First-principles data

LiSr<sub>2</sub>UO<sub>4</sub>N (space group Cmme, no. 67) by r2SCAN+U -> ρ 6.05 g/cm^3